r²SCAN predicts that Pt₇SnSi₂ in I4/mmm has a states at the Fermi level of 0.33 per eV per atom. r²SCAN gives Ti₂MnGe₂ in P4/mbm a resistivity times mean free path along worst axis of 18.5 ×10⁻¹⁶ Ω m² and a spin polarisation of current of 23 %. r²SCAN gives Cd₂(PO₄)F in C2/c a field gradient Vzz (P) of 0.51 ×10²¹ V/m², a field gradient's asymmetry (P) of 0.36, a field gradient Vzz (F) of 2.80 ×10²¹ V/m² and a field gradient's asymmetry (F) of 0.40. r²SCAN+rVV10 shifted to the HSE06 gap predicts that Tl₄Pu₃TiS₈ in R3̄m has a calculated onset above band gap of 0.13 eV, an onset of direct absorption at 10 per μm of 2.11 eV, a direct absorption at 589 nm of 8.7 per μm and an efficiency of an ideal solar cell 0.5 μm thick by direct absorption of 21.8 %. r²SCAN+rVV10 gives Zr2BiSb in P63/mmc a mean Bader basin volume (Zr) of 16.7 Å³, a mean Bader basin volume (Bi) of 35.6 Å³ and a mean Bader basin volume (Sb) of 33.1 Å³. r²SCAN predicts that Rb₂LiAlF₆ in R3̄m has a calculated band gap of 8.5 eV. r²SCAN predicts that YScCu₃ in Cmcm has a states at the Fermi level of 0.68 per eV per atom. r²SCAN gives Zr₅Sb₃ in P6₃/mcm (remark: elastically unstable) an elastic constant (C11) of 137 GPa, an elastic constant (C12) of 113 GPa, an elastic constant (C13) of 51.9 GPa, an elastic constant (C33) of 224 GPa and an elastic constant (C44) of -17.1 GPa. r²SCAN+rVV10 predicts that C₇H₇BrN₂O in P2₁ has a bulk over shear modulus of 2.91, a longitudinal sound speed of 3.33 km/s, a transverse sound speed of 1.62 km/s, a mean sound speed of 1.82 km/s, a Debye temperature of 248 K and a minimum lattice thermal conductivity of 0.77 W/(m K). r²SCAN gives IrCuZn₆ in Pmm2 a bulk modulus of 134 GPa. r²SCAN gives Sr₂Pt₄GaSb₃ in P4̄m2 a colour CIELAB (L*) of 77, a colour CIELAB (a*) of -4, a colour CIELAB (b*) of 11 and a colour CIELAB (C*) of 12. r²SCAN gives CoGe2 in Fm-3m a reflectance (450 nm) of 48 %, a reflectance (550 nm) of 49 %, a reflectance (633 nm) of 45 % and a reflectance (650 nm) of 46 %. r²SCAN shifted to the HSE06 gap gives SrAlVO₅ in C2/c an onset of direct absorption at 1 per μm of 4.06 eV, a calculated onset above band gap of 0.19 eV, an onset of direct absorption at 10 per μm of 4.16 eV, a direct absorption at 589 nm of 0.00 per μm and an efficiency of an ideal solar cell 0.5 μm thick by direct absorption of 0.0 %. r²SCAN+U gives KBaUBr₆ in P3̄1c a distance to the next valence band of its spin of 0.00 eV and a distance to the valence top of the other spin of 2.42 eV. r²SCAN gives Sr₂Au in Pnma an interband ε2 (0.5 eV) of 55, an interband ε2 (0.75 eV) of 32, an interband ε2 (1 eV) of 22, an interband ε2 (1.25 eV) of 22, an interband ε2 (1.5 eV) of 21 and an interband ε2 (2 eV) of 11. r²SCAN+U shifted to the HSE06 gap predicts that Ba₂CaCuMn₂F₁₄ in C2/c has a refractive index at long wavelengths of 1.55, an electronic permittivity of 2.41, a refractive index at 589 nm of 1.57, a birefringence at long wavelengths of 0.037, a birefringence at 589 nm of 0.037 and a Abbe number of 48.